Calculations on AuCu3 (Pmmm) with PET-OMat-S (machine-learned potential) yield a lowest optical phonon frequency at Γ (imaginary shown as negative) of 89.46 cm⁻¹.
With PBEsol, we obtain for TiPdP (Pnma) a lowest optical phonon frequency at Γ (imaginary shown as negative) of 84.73 cm⁻¹.
With PBEsol, we obtain for SrAgZn2In (Imm2) a lowest optical phonon frequency at Γ (imaginary shown as negative) of 69.58 cm⁻¹.
Calculations on Al3 Ni2 Rh1 (P4/mmm) with MACE-MPA-0 (machine-learned potential) yield a lowest optical phonon frequency at Γ (imaginary shown as negative) of 112.8 cm⁻¹.
Calculations on Au1 Ge1 Zn1 (F-43m) with PBEsol yield a lowest optical phonon frequency at Γ (imaginary shown as negative) of 137.2 cm⁻¹.
With MACE-MPA-0+D3(BJ) (machine-learned potential), we obtain for CaZrO3 (R3c) a lowest optical phonon frequency at Γ (imaginary shown as negative) of 173.1 cm⁻¹.
With PET-OMat-S (machine-learned potential), we obtain for Cu1 F6 Ni1 (R-3) a lowest optical phonon frequency at Γ (imaginary shown as negative) of 130.8 cm⁻¹.
Calculations on La4ZnAl2 (R-3m) with PET-OMAD-S (machine-learned potential) yield a lowest optical phonon frequency at Γ (imaginary shown as negative) of 31.78 cm⁻¹.
Calculations on Bi3 Sr2 (Immm) with r2SCAN yield a lowest optical phonon frequency at Γ (imaginary shown as negative) of 43.10 cm⁻¹.
With PET-OMat-S (machine-learned potential), we obtain for Cd3 Mg2 S4 Te1 (R3m) a lowest optical phonon frequency at Γ (imaginary shown as negative) of 27.44 cm⁻¹.
With PET-MAD-S 1.6 (machine-learned potential), we obtain for In1 Zn1 Zr2 (P4/mmm) a lowest optical phonon frequency at Γ (imaginary shown as negative) of 105.3 cm⁻¹.
With PBEsol, we obtain for Mg4Pt2GaGe (P-6m2) a lowest optical phonon frequency at Γ (imaginary shown as negative) of 66.85 cm⁻¹.